Calculated properties

| Crystal | Symmetry | System | Theory | Remark | Result |
|---|---|---|---|---|---|
| the gas-phase reaction CH2CHC(O)CHCHCCH → CH2CHCO + CHCHCCH | - | - | optB88-vdW//PBE0-D3(BJ) | not checked against measurements | ΔH_298K of reaction 381.5 kJ mol⁻¹ |
| HfOsSi | Ima2 | r2SCAN structure, axes c < a < b | r2SCAN meta-GGA | - | ρ₀λ product along a (constant mean free path approximation) 17.5 ×10⁻¹⁶ Ω m²; (ρ₀λ)_b, constant mean free path 70.7 ×10⁻¹⁶ Ω m²; ρ₀λ product along c (constant mean free path approximation) 53.5 ×10⁻¹⁶ Ω m²; ρλ (constant λ, from direction-averaged σ) 33.4 ×10⁻¹⁶ Ω m² |
| low-density a-InGaZnO4 (ρ = 5.53 g/cm³) | - | Ga atom (bonded to 4 O; 3.51 Å from the defect) at interstitial H (charge -1; as H on metal; nearest metals In at 1.7 Å, Ga at 2.9 Å, In at 2.9 Å, Ga at 3.4 Å and Ga at 3.5 Å) | r2SCAN meta-GGA | not checked against measurements; a learned potential made the glass; usually not the lowest form at this charge; includes a lasting rearrangement of the glass; without the cell's charged background, about 0.2 eV higher per unit of positive charge; with the core hole its sign may differ | ΔEB(Ga 1s, initial state) with respect to the pristine-film Ga average -0.24 eV; change in the atom's initial-state Ga 1s binding energy on introducing the defect 0.03 eV |
| hydroxylated monoclinic HfO2(-111), with 2.3 terminal OH and 2.3 bridging OH per nm² | - | Ru atom (bonded to 7 C) of intact adsorbed tricarbonyl(1,3-cyclohexadiene)ruthenium, coverage 0.76 per nm² | r²SCAN ΔSCF on r²SCAN+rVV10 geometries | not checked against measurements; less sure for a transition metal in a compound | core-level Ru 3d5/2 binding-energy shift (relative to Ru bonded to 7 C in gaseous Ru(chd)(CO)3) -0.17 eV; initial-state part of the Ru 3d5/2 shift (relative to Ru bonded to 7 C in gaseous Ru(chd)(CO)3) 0.78 eV; final-state (screening) part of the Ru 3d5/2 shift (relative to Ru bonded to 7 C in gaseous Ru(chd)(CO)3) -0.95 eV |
| ZrCpCl2 adsorbed on Si-terminated ZrSi2(021) (axes c < a < b) | - | - | RPBE//rev-vdW-DF2 | the same calculation in rev-vdW-DF2 missed its lab check | formation energy relative to Zr(s), CH4(g), HCl(g) and H2(g) 1.74 eV |
| dipolar dissociation (DD) channel e⁻ + MnBr(CO) → Br⁻ + [Mn(CO)]⁺ + e⁻ (gas phase) | - | - | r²SCAN-D4//ωB97X-D3(BJ) | not checked against measurements | thermochemical threshold Eth(0 K) 7.56 eV |
| β-Si3N4 | - | B_Si–P_Si, charge -1, spin 1/2, about C1 symmetry, nucleus: Si with 4 N at 1.75 to 1.79 Å, 2.52 Å from the atom with the most spin | PBEsol on HSE06 geometries | this charge is never the stable one; the isotropic part lacks core polarization | ²⁹Si isotropic hyperfine coupling constant -11.8 MHz; ²⁹Si dipolar hyperfine coupling T (A∥ = a_iso + 2T) -10.9 MHz |
| the reaction CH3NC* → CH2NC* + H* on Mo(110) | - | - | rev-vdW-DF2 | this method missed its lab check | activation barrier relative to the adsorbed reactant 0.94 eV |